Task: estimate the r²SCAN+rVV10 result for a Sc$_{4}$Se$_{3}$S$_{2}$(201) slab in C2/m, no. 12.
Answer: electron work function 3.81 eV

Task: estimate the r²SCAN+rVV10 result for SnCs$_{2}$GeTe$_{4}$ in P2$_{1}$/c, no. 14.
Answer: density 4.82 g/cc, energy above the convex hull of competing phases 29 meV atom⁻¹ and cohesive energy E$_{c}$ 3.05 eV atom⁻¹

Q: What does r²SCAN+rVV10 give for PdSrO$_{3}$ in Pnma, no. 62?
A: The density is 6.56 g/cc, the energy above the convex hull of competing phases is 28 meV atom⁻¹ and the cohesive energy E$_{c}$ is 4.62 eV atom⁻¹.

Q: What does r²SCAN+U give for ZnNi3O4 in Pm-3m (temperature: 300) (remark: without scattering by spins)?
A: The phonon thermal conductivity κ$_{ph}$ in the direction where it is highest, from the Boltzmann equation with r2SCAN+U at 300 K is 28.82 W/m-K, the average κ$_{L}$ at 300 K without isotope scattering (r2SCAN+U, phonon BTE) is 29.49 W/m-K, the lattice thermal conductivity along the a axis at 300 K from the Boltzmann transport equation with r2SCAN+U is 28.82 W/m-K, the lattice contribution to the thermal conductivity along b at 300 K (Peierls–Boltzmann equation, r2SCAN with a Hubbard U correction) is 28.82 W/m-K and the lattice thermal conductivity along the c axis at 300 K (BTE, r2SCAN+U) is 28.82 W/m-K.

Task: estimate the r2SCAN result for orthorhombic lanthanum titanium trioxide in Pnma, no. 62.
Answer: density 6.24 g/cc, energy above the convex hull of competing phases -19 meV atom⁻¹ and electronic density of states at the Fermi level N(E$_{F}$) 0.10 per eV per atom

Q: What does r2SCAN give for LaOSe in Cmce, no. 64 (temperature: 300)?
A: The largest eigenvalue of κ$_{lat}$ (r2SCAN, phonon BTE, T = 300 K) is 3.52 W/m-K, the isotopically pure average lattice thermal conductivity at 300 K (r2SCAN, BTE) is 2.88 W/m-K, the 4ph scattering rate Γ$_{4ph}$ normalised by the total rate for heat-carrying modes at 300 K (BTE with r2SCAN force constants) is 8.3 %, the mean free path above which phonons carry half of the heat at 300 K (Boltzmann transport, r²SCAN) is 8.0 nm, the BTE-calculated LTC along the a axis at 300 K using r2SCAN is 1.70 W/m-K and the κ$_{L}$ along b at 300 K (r2SCAN, phonon BTE) is 3.52 W/m-K.

Task: estimate the rev-vdW-DF2 result for ammonium chloride (NH$_{4}$Cl) in P4/nmm, no. 129.
Answer: volume per atom 9.7 Å3/atom

Task: estimate the r²SCAN+U result for Ni$_{2}$K$_{2}$O$_{3}$ in P2$_{1}$/c, no. 14.
Answer: rigidity modulus 30 GPa and tensile modulus 79 GPa

Q: What does r2SCAN give for NaLiMg$_{2}$AlP$_{3}$O$_{12}$ in Iba2, no. 45?
A: The E$_{f}$ is -2.72 eV atom⁻¹.

Task: estimate the Boltzmann equation in r²SCAN+U result for Nd7Mo7O30 in R-3 (temperature: 300).
Answer: mean relative phonon linewidth at 300 K (r2SCAN+U) 2.9 % and κ$_{C}$/(κ$_{P}$ + κ$_{C}$) at T = 300 K (r2SCAN+U phonon BTE) 30.71 %

Task: estimate the r2SCAN result for VAlBe$_{2}$O$_{6}$ in C2, no. 5.
Answer: incompressibility 195 GPa

Q: What does r2SCAN give for a Sn$_{9}$TiO$_{20}$(10-1) slab in C2/m, no. 12?
A: The surface energy γ is 1.20 J/m².